DFT results

[HSE06] zinc-blende GaAs [F-43m], interstitial Fe, charge +2, spin 2, about C3v symmetry, nucleus: As with 4 Ga at 2.43 to 2.46 Å, 4.7 Å from the atom with the most spin, mean of 3 alike (remark: the isotropic part lacks core polarization; in a test radical the isotropic part was over 25% off the all-electron value): ⁷⁵As A-tensor principal value closest to zero = 1.89 MHz, ⁷⁵As principal hyperfine coupling constant of intermediate magnitude = 2.42 MHz, ⁷⁵As hyperfine principal component Azz (largest in magnitude) = 3.69 MHz